orthorhombic Ca<sub>2</sub>RhO<sub>4</sub> in Cmce, no. 64
functional: DFT-r2SCAN
crystallographic density D<sub>x</sub>: 4.74 g/cc
energy relative to competing phases: 49 meV/atom
cohesive energy: 5.23 eV atom⁻¹
density of states at the Fermi energy: 0.41 per eV per atom

monoclinic V<sub>2</sub>O<sub>3</sub> in C2/c, no. 15
functional: r²SCAN+U
crystallographic density D<sub>x</sub>: 4.91 g/cc
energy relative to competing phases: -47 meV/atom
expt.: V2O3 (R-3c): density = 4.87 g/cm³ (293 K)